| crystal | functional | distance to the nearest Ru atom (at the easiest hop's saddle) [Å] | height above the clean surface's outermost atom (at the easiest hop's saddle) [Å] | Bader charge (at the easiest hop's saddle) [e] | magnitude of its Hirshfeld spin moment (at the easiest hop's saddle) [μB] |
|---|---|---|---|---|---|
| isolated nickel adatom on the (0001) surface of ruthenium subjected to 1.5% tensile biaxial strain | r2SCAN+rVV10 | 2.35 | 1.83 | 0.08 | 1.06 |